DFT (PBEsol) predicts that orthorhombic Fr2ZrO3 (Cmce) has a density of 6.41 g/cm³ and an energy above competing phases of 66 meV/atom.